Formula & Symmetry & Method & Surface energy γ [J m⁻²] \\
\hline
SnGa$_{2}$ZnN$_{4}$ (0 1 0) & #36 & r2SCAN & 1.7 \\